compound, symmetry, system, functional, result
orthorhombic ordered Sc0.25Al0.75N, Amm2, Cl_i, "the study of a defect (r²SCAN, against HSE06's band edges)", "defect's formation energy in mid-gap, under the growth that favours it 6.41 eV; mid-gap cost of interstitial Cl from its element 4.26 eV"
monoclinic Cu4Ga3AlTe8, C2, H_i, "the study of a defect (r²SCAN+rVV10, against HSE06's band edges)", "defect's formation energy in mid-gap, under the growth that favours it 1.76 eV"
orthorhombic Be3(PO4)2, Fdd2, Au_i, "the study of a defect (r²SCAN, against HSE06's band edges)", "defect's formation energy in mid-gap, under the growth that favours it 5.48 eV; mid-gap cost of interstitial Au from its element 5.48 eV"
trigonal Mg6Pd5HfBr36, P321, Li_Mg, "the study of a defect (r²SCAN+rVV10, against HSE06's band edges, with one trapped carrier's self-interaction removed)", "defect's formation energy in mid-gap, under the growth that favours it 0.85 eV"